First-principles data

At the r2SCAN meta-GGA level, Th3Al2C4 in P2/m shows a √⟨v_F²⟩ of 4.44 10⁵ m/s.
According to r2SCAN+rVV10, SrMg5As4 in P2/m has a lightest principal electron mass of 0.25 m_e, a m*e along the heaviest axis of 1.15 m_e, an electron density-of-states effective mass of 0.62 m_e, a splitting between the lowest and next conduction bands at the conduction band minimum of 0.43 eV, a minimum energy separation to the next conduction band for states near the CBM of 0.14 eV and a magnitude of the exchange splitting of the conduction band edge of 0.00 eV.